1. gaseous InCl2Br, name: bromodichloroindium: G0W0@ωB97X-D3(BJ)//ωB97X-D3(BJ) (remark: not checked against measurements) negative of the energy of occupied level 2 relative to vacuum, counted from the highest, degenerate levels grouped 11.9 eV, negative of the energy of occupied level 3 relative to vacuum, counted from the highest, degenerate levels grouped 12.1 eV, negative of the energy of occupied level 4 relative to vacuum, counted from the highest, degenerate levels grouped 12.5 eV, negative of the energy of occupied level 5 relative to vacuum, counted from the highest, degenerate levels grouped 13.0 eV, negative of the energy of occupied level 6 relative to vacuum, counted from the highest, degenerate levels grouped 13.2 eV, negative of the energy of occupied level 7 relative to vacuum, counted from the highest, degenerate levels grouped 15.3 eV
2. gaseous AlH2(SiH3), name: dihydrido(silyl)aluminium: G0W0@ωB97X-D3(BJ)//ωB97X-D3(BJ) (remark: not checked against measurements) negative of the energy of occupied level 2 relative to vacuum, counted from the highest, degenerate levels grouped 11.4 eV, negative of the energy of occupied level 3 relative to vacuum, counted from the highest, degenerate levels grouped 12.6 eV, negative of the energy of occupied level 4 relative to vacuum, counted from the highest, degenerate levels grouped 14.4 eV, negative of the energy of occupied level 5 relative to vacuum, counted from the highest, degenerate levels grouped 17.9 eV
3. gaseous Sb(NEtMe)2(OH), name: bis(ethylmethylamido)(hydroxo)antimony: G0W0@ωB97X-D3(BJ)//ωB97X-D3(BJ) (remark: not checked against measurements) negative of the energy of occupied level 2 relative to vacuum, counted from the highest, degenerate levels grouped 8.5 eV, negative of the energy of occupied level 3 relative to vacuum, counted from the highest, degenerate levels grouped 10.2 eV, negative of the energy of occupied level 4 relative to vacuum, counted from the highest, degenerate levels grouped 10.9 eV, negative of the energy of occupied level 5 relative to vacuum, counted from the highest, degenerate levels grouped 11.6 eV, negative of the energy of occupied level 6 relative to vacuum, counted from the highest, degenerate levels grouped 11.9 eV, negative of the energy of occupied level 7 relative to vacuum, counted from the highest, degenerate levels grouped 12.4 eV
4. gaseous ZnEt2(NMe3), name: diethyl(trimethylamine)zinc: G0W0@ωB97X-D3(BJ)//ωB97X-D3(BJ) (remark: not checked against measurements) negative of the energy of occupied level 2 relative to vacuum, counted from the highest, degenerate levels grouped 8.8 eV, negative of the energy of occupied level 3 relative to vacuum, counted from the highest, degenerate levels grouped 10.8 eV, negative of the energy of occupied level 4 relative to vacuum, counted from the highest, degenerate levels grouped 11.5 eV, negative of the energy of occupied level 5 relative to vacuum, counted from the highest, degenerate levels grouped 11.7 eV, negative of the energy of occupied level 6 relative to vacuum, counted from the highest, degenerate levels grouped 11.9 eV, negative of the energy of occupied level 7 relative to vacuum, counted from the highest, degenerate levels grouped 12.0 eV